Simulation summary

compound	space group	functional	remark	result	experimental value
In2Ga2P3Sb	Cmm2, no. 35	PET-OMAD-S (machine-learned potential)	-	VRH shear modulus G 30.41 GPa; Young's modulus (Voigt–Reuss–Hill average) 78.48 GPa; Poisson's ratio (Voigt–Reuss–Hill average) 0.290; Vickers hardness (empirical model) 4.593 GPa; polycrystalline P-wave velocity 4.577 km/s; transverse sound velocity vt of the polycrystalline aggregate 2.488 km/s	-
Ba2Zn2SiSn	P-6m2, no. 187	MACE-MPA-0 (machine-learned potential)	-	VRH shear modulus G 21.66 GPa; Young's modulus (Voigt–Reuss–Hill average) 54.84 GPa; elastic tensor component C11 79.51 GPa; elastic tensor component C12 33.56 GPa; elastic tensor component C13 22.46 GPa; elastic tensor component C33 49.52 GPa	-
GaBrI2	C2/m, no. 12	rVV10	-	VRH shear modulus G 4.06 GPa; Young's modulus (Voigt–Reuss–Hill average) 10.86 GPa; Poisson's ratio (Voigt–Reuss–Hill average) 0.338	-
Cu2CdGeS3Se	Cm	PET-OMat-S (machine-learned potential)	-	VRH shear modulus G 25.39 GPa; Young's modulus (Voigt–Reuss–Hill average) 67.37 GPa; highest Γ-point phonon frequency of the simulation cell 339.6 cm-1; Poisson's ratio (Voigt–Reuss–Hill average) 0.327; polycrystalline P-wave velocity 4.537 km/s; transverse sound velocity vt of the polycrystalline aggregate 2.302 km/s	-
CaSiF6	R-3	DFT (PBEsol)	-	VRH shear modulus G 17.44 GPa; Young's modulus (Voigt–Reuss–Hill average) 33.14 GPa; elastic tensor component C11 31.50 GPa; elastic tensor component C12 -15.30 GPa; elastic tensor component C13 8.30 GPa	-
Mg6CuGa2	P-62m, no. 189	PET-OMat-S (machine-learned potential)	-	VRH shear modulus G 26.69 GPa; Young's modulus (Voigt–Reuss–Hill average) 67.88 GPa; elastic tensor component C11 94.14 GPa; elastic tensor component C12 33.18 GPa; elastic tensor component C13 30.40 GPa; elastic tensor component C33 73.48 GPa	-
In5B2PSb6	R3m, no. 160	PET-OMat-S (machine-learned potential)	-	VRH shear modulus G 19.29 GPa; Young's modulus (Voigt–Reuss–Hill average) 50.71 GPa; elastic tensor component C11 67.12 GPa; elastic tensor component C12 28.89 GPa; elastic tensor component C13 31.69 GPa; elastic tensor component C33 97.64 GPa	-
AgBi3S6	P-1	DFT (PBEsol)	-	VRH shear modulus G 15.85 GPa; Young's modulus (Voigt–Reuss–Hill average) 43.00 GPa; Poisson's ratio (Voigt–Reuss–Hill average) 0.357; polycrystalline P-wave velocity 3.324 km/s; transverse sound velocity vt of the polycrystalline aggregate 1.569 km/s; elastic Debye temperature θD 182.4 K	-
CsBr	R3m, no. 160	r2SCAN meta-GGA	-	VRH shear modulus G 4.90 GPa; Young's modulus (Voigt–Reuss–Hill average) 12.94 GPa; ΔE relative to the CsCl-type structure 23.24 meV per atom; Poisson's ratio (Voigt–Reuss–Hill average) 0.320; polycrystalline P-wave velocity 2.259 km/s	CsBr (CsCl type, Pm-3m): Poisson's ratio = 0.263 (single crystal, 286 K, Hill average of single-crystal constants, ultrasonic pulse), longitudinal speed of sound = 2.491 km/s (single crystal, 286 K, Hill average of single-crystal constants, ultrasonic pulse); CsBr (Pm-3m): shear modulus = 8.6 GPa, Young's modulus = 22 GPa
Sc3In3Ga2N8	P2/m	PET-OMat-S+D3(BJ) (machine-learned potential)	-	VRH shear modulus G 97.93 GPa; Young's modulus (Voigt–Reuss–Hill average) 250.3 GPa; Poisson's ratio (Voigt–Reuss–Hill average) 0.278; polycrystalline P-wave velocity 6.922 km/s; transverse sound velocity vt of the polycrystalline aggregate 3.839 km/s; elastic Debye temperature θD 565.4 K	-
Ca2Ge3O8	C2/m, no. 12	DFT (PBEsol)	-	VRH shear modulus G 61.68 GPa; Young's modulus (Voigt–Reuss–Hill average) 161.5 GPa; Poisson's ratio (Voigt–Reuss–Hill average) 0.309; polycrystalline P-wave velocity 6.913 km/s; transverse sound velocity vt of the polycrystalline aggregate 3.633 km/s	-
KSeO4	P-1, no. 2	PBE0	-	VRH shear modulus G 8.83 GPa; Young's modulus (Voigt–Reuss–Hill average) 22.77 GPa; highest Γ-point phonon frequency of the simulation cell 988.0 cm-1; Poisson's ratio (Voigt–Reuss–Hill average) 0.289; polycrystalline P-wave velocity 3.283 km/s; transverse sound velocity vt of the polycrystalline aggregate 1.789 km/s	-
TiHfTaGe6	P2, no. 3	SevenNet-0 (machine-learned potential)	-	VRH shear modulus G 46.43 GPa; Young's modulus (Voigt–Reuss–Hill average) 123.3 GPa; highest Γ-point phonon frequency of the simulation cell 231.1 cm-1; formation energy referenced to the C222 phases of TiTa2Ge6 and TiHf2Ge6 0.988 meV per atom; Poisson's ratio (Voigt–Reuss–Hill average) 0.328; polycrystalline P-wave velocity 4.412 km/s	-
Sr4GeTeI2	P2/m	DFT (PBEsol)	-	VRH shear modulus G 14.02 GPa; Young's modulus (Voigt–Reuss–Hill average) 35.02 GPa; Poisson's ratio (Voigt–Reuss–Hill average) 0.249; polycrystalline P-wave velocity 3.050 km/s; transverse sound velocity vt of the polycrystalline aggregate 1.763 km/s; elastic Debye temperature θD 174.8 K	-
Ga2SnSi3O11	P1, no. 1	SevenNet-l3i5+D3(BJ) (machine-learned potential)	-	VRH shear modulus G 27.57 GPa; Young's modulus (Voigt–Reuss–Hill average) 69.23 GPa; Poisson's ratio (Voigt–Reuss–Hill average) 0.256	-
Pb3CdSn2S6	C2/m	DFT (PBEsol)	-	VRH shear modulus G 26.29 GPa; Young's modulus (Voigt–Reuss–Hill average) 67.66 GPa; Poisson's ratio (Voigt–Reuss–Hill average) 0.287; polycrystalline P-wave velocity 3.638 km/s; transverse sound velocity vt of the polycrystalline aggregate 1.988 km/s	-
MgIn4As4Se	R3m, no. 160	PET-OMAD-S+D3(BJ) (machine-learned potential)	-	VRH shear modulus G 21.28 GPa; Young's modulus (Voigt–Reuss–Hill average) 56.58 GPa; elastic tensor component C11 92.41 GPa; elastic tensor component C12 41.22 GPa; elastic tensor component C13 33.91 GPa; elastic tensor component C33 94.43 GPa	-
chalcopyrite CuBSe2	-	DFT (PBEsol)	-	VRH shear modulus G 52.43 GPa; Young's modulus (Voigt–Reuss–Hill average) 134.1 GPa; elastic tensor component C11 152.6 GPa; elastic tensor component C12 77.47 GPa; elastic tensor component C13 78.01 GPa; elastic tensor component C33 139.4 GPa	-
InAsS4	I-4, no. 82	DFT (PBEsol)	-	VRH shear modulus G 10.36 GPa; Young's modulus (Voigt–Reuss–Hill average) 26.02 GPa; elastic tensor component C11 29.40 GPa; elastic tensor component C12 4.40 GPa; elastic tensor component C13 17.67 GPa	-
Hg3SSeTe	Imm2, no. 44	Stillinger-Weber (force field)	-	VRH shear modulus G 17.11 GPa; Young's modulus (Voigt–Reuss–Hill average) 46.17 GPa; Poisson's ratio (Voigt–Reuss–Hill average) 0.350; polycrystalline P-wave velocity 3.025 km/s; transverse sound velocity vt of the polycrystalline aggregate 1.455 km/s; elastic Debye temperature θD 158.9 K	-
Au2CrInO4	C2/m, no. 12	PET-OMat-S (machine-learned potential)	not the ground state	VRH shear modulus G 38.80 GPa; Young's modulus (Voigt–Reuss–Hill average) 106.0 GPa; highest Γ-point phonon frequency of the simulation cell 636.8 cm-1; Poisson's ratio (Voigt–Reuss–Hill average) 0.365; polycrystalline P-wave velocity 4.436 km/s; transverse sound velocity vt of the polycrystalline aggregate 2.043 km/s	-
V3Co4Zn	R-3m, no. 166	MACE-MPA-0 (machine-learned potential)	-	VRH shear modulus G 37.44 GPa; Young's modulus (Voigt–Reuss–Hill average) 104.8 GPa; elastic tensor component C11 273.7 GPa; elastic tensor component C12 143.3 GPa; elastic tensor component C13 118.8 GPa; elastic tensor component C33 258.6 GPa	-
ZrWAlC	P-3m1, no. 164	MACE-MPA-0 (machine-learned potential)	-	VRH shear modulus G 75.29 GPa; Young's modulus (Voigt–Reuss–Hill average) 190.8 GPa; elastic tensor component C11 223.9 GPa; elastic tensor component C12 93.00 GPa; elastic tensor component C13 92.22 GPa; elastic tensor component C33 228.2 GPa	-
Rb2LuGaBr6	R-3, no. 148	PET-OMAD-S (machine-learned potential)	doubtful: the cell is unstable against strain in DFT	VRH shear modulus G 6.94 GPa; Young's modulus (Voigt–Reuss–Hill average) 18.46 GPa; elastic tensor component C11 32.20 GPa; elastic tensor component C12 17.19 GPa; elastic tensor component C13 12.05 GPa; elastic tensor component C33 21.08 GPa	-